With r²SCAN+rVV10, we obtain for GaAlSb2 (space group I-42d) a computed minimum direct energy gap of 1.28 eV.